[r²SCAN] MgTa₂N₃ [No. 193]: mean absorption cross section per unit volume of a small sphere in water at wavelengths from 400 to 700 nm = 11.2 μm² per μm³
[r²SCAN] Hf₄C₃ [No. 12], wavelength: 633, thickness: 10: mean absorption cross section per unit volume of a small sphere in water at wavelengths from 400 to 700 nm = 15.2 μm² per μm³, mean absorption cross section per unit volume of a small sphere in water at wavelengths from 700 to 1350 nm = 7.0 μm² per μm³, ⟨ε2^inter⟩ (λ = 800–2500 nm) = 21.4
[PBEsol] Ti₃Si [No. 86], wavelength: 633, thickness: 10: mean absorption cross section per unit volume of a small sphere in water at wavelengths from 400 to 700 nm = 14.8 μm² per μm³, mean absorption cross section per unit volume of a small sphere in water at wavelengths from 700 to 1350 nm = 5.0 μm² per μm³, ⟨ε2^inter⟩ (λ = 800–2500 nm) = 42.4
[PBEsol] Ga₃Te [No. 166], wavelength: 633, thickness: 10: mean absorption cross section per unit volume of a small sphere in water at wavelengths from 400 to 700 nm = 7.5 μm² per μm³, mean absorption cross section per unit volume of a small sphere in water at wavelengths from 700 to 1350 nm = 1.9 μm² per μm³, ⟨ε2^inter⟩ (λ = 800–2500 nm) = 64.0
[r²SCAN] vanadium ditelluride [No. 164]: mean absorption cross section per unit volume of a small sphere in water at wavelengths from 400 to 700 nm = 16.1 μm² per μm³
[r²SCAN] Pt₂InGa [No. 59], wavelength: 1200, thickness: 10: mean absorption cross section per unit volume of a small sphere in water at wavelengths from 400 to 700 nm = 15.7 μm² per μm³, mean absorption cross section per unit volume of a small sphere in water at wavelengths from 700 to 1350 nm = 7.1 μm² per μm³, ⟨ε2^inter⟩ (λ = 800–2500 nm) = 20.4
[PBEsol] La2YIr [Pnma], wavelength: 633, thickness: 10: mean absorption cross section per unit volume of a small sphere in water at wavelengths from 400 to 700 nm = 17.6 μm² per μm³, mean absorption cross section per unit volume of a small sphere in water at wavelengths from 700 to 1350 nm = 4.6 μm² per μm³, ⟨ε2^inter⟩ (λ = 800–2500 nm) = 54.2
[r²SCAN] Fe₁₃Ge₂ [No. 12], wavelength: 633, thickness: 10: mean absorption cross section per unit volume of a small sphere in water at wavelengths from 400 to 700 nm = 16.4 μm² per μm³, mean absorption cross section per unit volume of a small sphere in water at wavelengths from 700 to 1350 nm = 5.2 μm² per μm³, ⟨ε2^inter⟩ (λ = 800–2500 nm) = 40.7
[PBEsol] PrPd₂O₄ [No. 88], wavelength: 633, thickness: 10: mean absorption cross section per unit volume of a small sphere in water at wavelengths from 400 to 700 nm = 7.1 μm² per μm³, mean absorption cross section per unit volume of a small sphere in water at wavelengths from 700 to 1350 nm = 11.8 μm² per μm³, ⟨ε2^inter⟩ (λ = 800–2500 nm) = 4.58
[r2SCAN+rVV10] Cu₂ZnSnTe₃Se [No. 8]: mean absorption cross section per unit volume of a small sphere in water at wavelengths from 400 to 700 nm = 7.5 μm² per μm³
[r²SCAN] Mn6RhPt [P4/mmm]: mean absorption cross section per unit volume of a small sphere in water at wavelengths from 400 to 700 nm = 12.4 μm² per μm³